compound  symmetry  system  method  mean density of states in a window of roughly ±0.2 eV centred on E_F [states/eV per atom]
Al₄Cr₂Zr(101)  I4/mmm  7.9 Å slab  PBEsol  0.707